r2SCAN ΔSCF gives a Zn atom (neighbours O at 1.89, 1.95, 2.01 and 2.02 Å; nearest metal In at 2.93 Å) in amorphous InGaZnO4 of low density (5.53 g/cm³) (defect-free, quenched sample 8) (remark: not checked against measurements; a learned potential made the glass) a ΔBE(Zn 2p) relative to the Zn mean in the defect-free film of -0.38 eV.
RPBE//rev-vdW-DF2 gives the decomposition of H2O* to OH* + H* over aluminum-terminated RuAl(100) with preadsorbed oxygen (20.5 atoms/nm²) (1.07 nm² of surface per periodic cell) (remark: not checked against measurements; the surface itself rearranges; an adsorbed state may be short-lived; the layer rearranges into a higher form than its reference, and a lower one may exist; the layer has a lower arrangement that the search missed; may include a further rebuilding of the surface) a surface reaction energy ΔE, each adsorbate in its own cell of -1.68 eV.
scalar-relativistic r2SCAN gives an isolated pair of neutral Rb and Tc atoms (lowest electronic state found, relative to the separate atoms) (remark: not checked against measurements; r2SCAN's free Tc atom has a configuration that isn't the lowest in CCSD(T)) an E_int at R = 1 Å of 195.2 eV, an E_int at R = 1.1 Å of 124.6 eV, an E_int at R = 1.2 Å of 80.45 eV, an E_int at R = 1.3 Å of 52.72 eV, an E_int at R = 1.4 Å of 34.80 eV and an E_int at R = 1.5 Å of 22.81 eV.
ωB97M-V//ωB97X-D3(BJ) gives the gas-phase dissociation ZrOF2 → ZrF2 + O (remark: not checked against measurements; a ground state's spin is unsure) a bond dissociation energy (BDE) at 0 K of 7.47 eV.
r2SCAN-D4/SMD//B3LYP-D4 with no outer waters gives the reduction half-reaction [RuF(OH)2(H2O)3]⁺ + H⁺ + e⁻ ⇌ [RuF(OH)(H2O)4]⁺ in aqueous solution (remark: the same calculation in ωB97M-V/SMD missed its lab check; the method's mean absolute error on like measurements is 0.26 V) a standard reduction potential on the SHE scale of 0.44 V.
r2SCAN+rVV10 gives AlMe2Cl adsorbed on Si0.5Ge0.5(100), with OH on each dimer's Si and H on its Ge, on alternate sides of the row (molecular adsorption, coverage 0.82 nm⁻²) (remark: not checked against measurements; one random arrangement of the alloy) an energy of adsorption from one-half of an isolated [(CH3)2AlCl]2 molecule of -0.88 eV.
vdW-DF2 predicts that dicobalt hexacarbonyl tert-butylacetylene adsorbed on W(110), with half a layer of O in threefold hollows (2×1) (molecular adsorption, coverage 0.59 nm⁻²) (remark: a bond of the surface opens) has a length of the shortest adsorbate-to-surface C-W bond of 2.15 Å.
ωB97X-D3(BJ) predicts that gaseous TeH(OSiMe3) (name: hydrido(trimethylsiloxo)tellurium) has a ZPVE of 3.335 eV.
r2SCAN ΔSCF gives a Zn atom (neighbours O at 1.97, 1.98 and 2.00 Å; H at 1.66 Å; nearest metal Zn at 2.99 Å; 1.66 Å from the defect) at interstitial H (charge -1; as H on metal; nearest metals Zn at 1.7 Å, Zn at 1.7 Å, Ga at 2.8 Å, Zn at 3.0 Å and In at 3.1 Å) in amorphous phase of In-Ga-Zn-O with 5:1:6 cation stoichiometry (remark: not checked against measurements; a learned potential made the glass; usually not the lowest form at this charge; without the cell's charged background, about 0.2 eV higher per unit of positive charge) a ΔBE(Zn 2p) relative to the Zn mean in the defect-free film of 0.11 eV.
transition-state theory on ωB97M-V//r2SCAN+rVV10 with a CCSD(T) cluster correction predicts that the etch step (*Si)3SiH + HF(g) + HF(g) → (*Si)3SiF + HF(g) + H2(g) (HF replacing H, with a second HF as the proton's relay) on (111) surface of silicon with one H atop every top-layer Si atom (simulation cell with a 1.15 nm² cross-section parallel to the surface) (remark: r2SCAN+rVV10 missed its lab check on barriers) has a log10 of the first-order rate constant in s⁻¹ for reaction of the adsorbed reactant at 25 °C of -16.4, a log10 of the first-order rate constant in s⁻¹ for reaction of the adsorbed reactant at 250 °C of -4.6 and a log10 of the first-order rate constant in s⁻¹ for reaction of the adsorbed reactant at 600 °C of 1.5.
optB88-vdW//rev-vdW-DF2 gives MoO2Cl2* → MoOCl2* + O* on Mo(110) precovered with 8.0 Cl/nm² (1.12 nm² of surface per periodic cell) (remark: the same calculation in rev-vdW-DF2 missed its lab check on clean surfaces' barriers; the layer rearranges into a higher form than its reference, and a lower one may exist; the saddle has no imaginary mode on a rigid slab) a forward barrier Ea,fwd, referenced to the adsorbed reactant of 0.71 eV.
RPBE//rev-vdW-DF2 predicts that SiH3I* → SiH2I* + H* on Co/Si-terminated CoSi(100) (remark: not checked against measurements) has a surface reaction energy ΔE, each adsorbate in its own cell of -0.16 eV.
HISS gives chlorine substituting for oxygen in amorphous indium gallium oxide with In:Ga = 1:2 (remark: a learned potential made the glass; not checked against measurements; some of its traps are shallow in r2SCAN, and may ionise in a larger cell) a transition energy E(+1/-1), standard deviation over sites of 0.25 eV.
harmonic transition-state theory on RPBE//rev-vdW-DF2 predicts that the reaction N2* → 2 N* on Ni-terminated δ-Ni2Si(100) (axes b < a < c) (remark: a much lower path may exist) has a lg(k_fwd/s⁻¹) at 200 °C of -20.8, a lg(k_fwd/s⁻¹) at 300 °C of -15.2, a lg(k_fwd/s⁻¹) at 400 °C of -11.3, a log10 kb (s⁻¹ per site, unit coverages) at 300 °C of 0.8 and a log10 γ at 300 °C, γ = reaction probability per gas-surface collision of -25.8.
LAK on r2SCAN geometries predicts that a Ga atom (bonded to 4 O; 3.27 Å from the defect) at an O vacancy (charge 0; the missing O was bonded to 1 In and 2 Zn; nearest metals Zn at 1.6 Å, Zn at 1.7 Å, In at 1.9 Å, Zn at 3.0 Å and Zn at 3.0 Å) in amorphous phase of In-Ga-Zn-O with 1:3:6 cation stoichiometry (remark: such values missed their lab check; a learned potential made the glass) has a ⁷¹Ga NMR quadrupolar coupling parameter C_Q of 8.6 MHz.
ωB97M-V//ωB97X-D3(BJ) predicts that the gas-phase dissociative ionization e⁻ + nPrOH → C2H5 + CH2OH⁺ + 2 e⁻ (parent molecule: 1-propanol) has an Eth (thermochemical, 0 K) of 11.08 eV.
HSE06+rVV10 on r2SCAN+rVV10 geometries gives single Ca atom on suspended graphene with a one-ring pore (six C atoms removed) and N substituted at its 6 rim sites (remark: the same calculation in r2SCAN+rVV10 missed its lab check) an Eb at the lowest-energy site, relative to the free atom (positive = bound) of 6.91 eV and an energy at the most stable site relative to an adatom on the pristine sheet of -6.01 eV.
r2SCAN+rVV10 gives hydroxylated β-Ga2O3(010), with 5.8 terminal OH and 5.8 bridging OH per nm², after replacing 8.7 OH per nm² by Cl (1.37 nm² cell) (remark: a rebuilt layer, which a real surface needn't reach) a ⟨q_Bader⟩ before modification, lifted surface Ga bonded to 4 added Cl of 1.95 e and a mean Bader charge after the modification, lifted surface Ga bonded to 4 Cl of the added atoms of 1.66 e.
r2SCAN+rVV10 gives the band of the O-H stretch of weakly hydrogen-bonded OH bonded to Hf and three Mg (2 modes per cell) at the reacting site after the step O-H* + HfCl4 → O-HfCl3* + HCl on hydroxylated MgO(111), with 13.1 bridging OH per nm² (cell covering 0.9 square nanometres) (remark: such values missed their lab check in r2SCAN+rVV10; the product may have lower forms) a harmonic freq. (intensity-weighted avg.) of 3681 1/cm and a harmonic wavenumber with deuterium substituted for hydrogen of 2679 1/cm.
B3LYP-D4/C-PCM predicts that the TS3 structure on the Ga–Sb cleavage pathway of Ga(OH)2(H2O)-SbH2 (a molecular model of GaSb) reacting with H3PO4 in water (3 further explicit waters, etchant at 1 mol/L, a path on which the metal first binds the new group; at this point: Ga-Sb breaks) has a gallium–antimony separation along the bond to the leaving group of 3.138 Å and an absolute value of the imaginary frequency of 80 1/cm.
transition-state theory on optB88-vdW//r2SCAN+rVV10 predicts that the reaction Ru(tmm)(CO)3 → Ru(tmm)(CO)2* + CO* (Ru(tmm)(CO)3 = tricarbonyl(trimethylenemethane)ruthenium) at a full inhibitor layer of isopropanol (bound by iPrOH → C3H7O* + ½ H2; 3.8 per nm²), less one molecule per cell, on clean (0001) facet of Ru (1.57 nm² slab cell, gas phase at 10 Pa) (remark: not checked against measurements; an unconfirmed saddle; the inhibitors move aside, over an unknown barrier; with estimated vibrations) has an Arrhenius Ea of the reaction from the adsorbed state at 250 °C of 0.26 eV, a log10 of the first-order rate constant for reaction of the adsorbed species, in s⁻¹, at 250 °C of 10.6, a log10 of the back-reaction rate constant in s⁻¹ at 250 °C of 9.9 and a log10 of the forward rate per site in s⁻¹ at 250 °C, ignoring the reverse reaction of 4.2.
r2SCAN ΔSCF gives an O atom (neighbours Ga at 1.85 Å (which has 3 O), Ga at 1.90 Å (4 O), In at 2.14 Å (5 O); 2.93 Å from the defect) at an O vacancy holding one H (charge -1; as H on metal; the missing O was bonded to 1 Ga and 3 Zn; nearest metals Ga at 1.7 Å, Zn at 2.0 Å, Zn at 2.5 Å, Zn at 2.6 Å and Zn at 3.3 Å) in amorphous phase of In-Ga-Zn-O with 1:1:4 cation stoichiometry (remark: not checked against measurements; a learned potential made the glass; it may ionize in a larger cell; metals trap two of the electrons, and in HSE06 such forms are almost never as stable as charge +1; includes a lasting rearrangement of the glass; without the cell's charged background, about 0.2 eV higher per unit of positive charge) a ΔBE(O 1s) relative to the O mean in the defect-free film of -0.23 eV.
harmonic transition-state theory on RPBE//rev-vdW-DF2 gives SiF3I_ads → SiF3_ads + I_ads on silicon-terminated NiSi2(111) a log10 kb (s⁻¹ per site, unit coverages) at 300 °C of -0.6 and a log10 γ at 300 °C, γ = reaction probability per gas-surface collision of -11.1.
DFT (r2SCAN) predicts that the CdTe(111) surface in #216 (Te atom 0.02 Å beneath the outermost atom on one side of a stepped slab, thickness 18.9 Å, in-plane cell 9.27 Å × 9.27 Å, cell angle 60°) (remark: may depend on the slab's thickness) has a q_Bader of -0.50 e and a minimum Te-Cd distance of 2.74 Å.